DFT results

## Li29MgZnO(CN2)15(NH2) in Cm
r2SCAN+rVV10 results
mass per unit volume: 1.65 g/cm3
energy above the lowest-energy combination of other phases: 34 meV/atom
cohesive energy: 4.80 eV per atom

## TlNbV2O8 in P2_1/m
r2SCAN meta-GGA results
magnetic moment: 0.00 Bohr magnetons per atom

## ScTaSi2O8 in I-4m2
r2SCAN0 results
calculated minimum vertical gap between the valence and conduction bands: 6.84 eV
bandgap calculated with spin–orbit coupling (SOC): 6.54 eV
mass per unit volume: 5.57 g/cm3
energy above the lowest-energy combination of other phases: 35 meV/atom

## HfSbN in Cmcm
r2SCAN meta-GGA results
calculated band-gap energy: 0.00 eV

## Ba6Zn2Ta3WO18 in I4/mmm, (112) slab
r2SCAN meta-GGA results
surface energy σ: 1.16 J m-2

## YP3O9 in C222_1, Cu_i
the study of a defect (r2SCAN, against HSE06's band edges) results
defect formation energy (DFE) with E_F at the center of the band gap, under defect-favoring growth conditions: 2.16 eV
E_f(Cu_i) at E_F = E_VBM + E_g/2 with μ_Cu at its elemental value: 2.16 eV

## CsTa14W2Si16N40 in Amm2
r2SCAN meta-GGA results
mass per unit volume: 7.08 g/cm3
energy above the lowest-energy combination of other phases: 36 meV/atom
cohesive energy: 6.63 eV per atom
Fermi-level density of states: 0.13 per eV per atom

## Hf3In2N2 in R-3m
r2SCAN meta-GGA results
mass per unit volume: 11.49 g/cm3
energy above the lowest-energy combination of other phases: 98 meV/atom
cohesive energy: 5.90 eV per atom
Fermi-level density of states: 0.52 per eV per atom